Computed values

PBEsol+D3(BJ) gives CsAgBr₂(0 0 1) surface in P4/nmm, #129 (10.1 Å film) an electron affinity of 3.19 eV.
GGA-PBEsol predicts that GaAlAsSb(1 0 0) surface in Pmm2, #25 (10.5 Å film) has an electron affinity of 4.39 eV.